Calculated properties

With r²SCAN, we obtain for O3 Ra1 Se1 (P2₁/m) a density-of-states mass of conduction electrons of 2.6 m_0, a Nc at room temperature of 1e+20 per cm³, an energy difference between the first and second conduction bands of 0.13 eV, an effective hole mass of 2.3 m_0, a m*_DOS,h of 3.7 m_0 and a valence-band effective DOS at room temperature of 1.8e+20 per cm³.

Calculations on the Co-Cu compound CoCu (R3̄m) with r²SCAN yield a CIELAB lightness L* of 87, a CIE a* of -1, a color parameter b* of 6 and a chroma (C*ab) of 6.

With r²SCAN, we obtain for Ta3Mo (Immm) (remark: metallic, and in good metals electrons carry most of the heat) an electronic thermal conductivity LσT at room temperature (Wiedemann–Franz) of 54 W/(m K), a B/G ratio of 3.00, a longitudinal wave speed cL of 4.54 km/s, a vt of 2.18 km/s, an average sound velocity of 2.45 km/s, a ΘD of 282 K and a minimum lattice thermal conductivity κ_min of 0.74 W/(m K).

With r²SCAN+rVV10, we obtain for PbGe3Br8 (R-3m) a number of 4p electrons per bromine atom in filled states of 5.3 and an occupied Br 4p band center relative to the valence band maximum of -2.16 eV.

With r²SCAN+U, we obtain for B5 Co1 O10 Sm1 (P2₁/c) a total magnetic moment without the 4f contribution of 3 μB per formula unit and a non-4f contribution to the magnetisation of 0.23 T.

Calculations on As2 In1 O7 Tl1 (P1̄) with HSE yield a theoretical bandgap energy of 4.72 eV.

With r²SCAN+U+rVV10, we obtain for Br1 Cr1 O1 (Pmmn) a Vzz(Cr) of -2.92 ×10²¹ V/m², a Cr-site field-gradient asymmetry parameter of 0.18, a magnitude of e²qQ/h at the Cr site of 10.6 MHz, a highest-frequency Cr NQR line of 5.32 MHz, a Vzz(O) of -2.36 ×10²¹ V/m² and an O-site field-gradient asymmetry parameter of 0.29.

With r²SCAN, we obtain for uranium platinum germanide (UPt₂Ge₂) (P4/nmm) an absolute local spin moment on U including SOC of 2.39 μB.

Calculations on radium europium palladium oxide (RaEu₂PdO₅) (P4/mbm) with r²SCAN yield a minimum palladium–oxygen bond distance d_min of 2.00 Å, a minimum europium–oxygen bond distance d_min of 2.29 Å and a minimum radium–oxygen bond distance d_min of 2.97 Å.

Calculations on Sc2ZnSb (Amm2) with r²SCAN yield a magnitude of e²qQ/h at the Sb site of 100 MHz and a highest-frequency Sb NQR line of 27.8 MHz.

Calculations on the Ti-Pt-Au compound Ti₂Pt₉Au (P4/mmm) with r²SCAN yield a compression modulus of 245 GPa.

With r²SCAN+rVV10, we obtain for potassium erbium yttrium sulfide (K₃Er₂YS₆) (C2/m) an effective mass of electrons along the crystallographic a axis of 0.49 m_0, an electron effective mass along [010] of 0.49 m_0 and a conduction-band effective mass normal to the (001) plane of 0.71 m_0.